Computed values

Compound & Case & Method & Remark & ¹¹⁵In NMR quadrupolar coupling parameter C_Q [MHz] \\
\hline
a-InZnO (In:Zn = 2:1) & In atom (bonded to 6 O at 2.10 to 2.31 Å), pristine, quenched model 5 & HSE06 on r2SCAN geometries & such values missed their lab check, which had only other elements; a learned potential made the glass & 151 \\